{"compound": "MoBr₄/t-MoSi₂(112) (Si-terminated)", "method": "rev-vdW-DF2", "shortest bond from adsorbate Mo to surface Si [Å]": 2.45, "shortest bond from adsorbate Mo to surface Mo [Å]": 3.13, "shortest bond from adsorbate Br to surface Si [Å]": 2.42, "longest Mo-Br bond length within the adsorbate [Å]": 2.73}